First-principles data

Formula & Symmetry & Case & Functional & Average coefficient of linear thermal expansion between 300 K and 1200 K from MD simulations using a universal machine-learning potential [ppm/°C] \\
\hline
TiSi$_5$O$_{12}$ & P1 & temperature: 1200 & PET-MAD & 4.8 \\